* InP in F-43m, no. 216, ordered alloy with antimony at a site fraction x = 1/8 on the phosphorus sublattice, charge-neutral In8P7Sb cell with F-43m symmetry, under [111] uniaxial tensile stress, remaining stresses zero: PBEsol σ_true at 15% tensile strain 11.1 GPa, σ_true at 16.4% tensile strain 11.2 GPa, σ_true at 17% tensile strain 11.2 GPa, σ_true at 17.5% tensile strain 11.1 GPa, σ_true at 18.1% tensile strain 11.0 GPa, σ_true at 18.8% tensile strain 10.5 GPa
* NbN in Fm-3m, no. 225, one-dimensional strain normal to (110), laterally clamped: r²SCAN (remark: in r2SCAN the structure is unstable, or nearly so, even before it's strained) σ_true at 36% tensile strain 49.7 GPa, σ_true at 39% tensile strain 49.7 GPa, σ_true at 42% tensile strain 49.4 GPa, σ_true at 45% tensile strain 48.8 GPa, σ_true at 48% tensile strain 48.0 GPa